First-principles data

LuAu4 [I4/m], (110) surface, 14.1 Å film
functional: BLYP
remark: doubtful: it includes the strain energy of another functional's geometry
surface formation energy: 0.71 J m-2